## niobium nitride (Nb2N) (Pnnm)
r2SCAN+SOC results
electronic DOS in a window of about ±0.2 eV centered on the Fermi energy: 0.454 states/eV per atom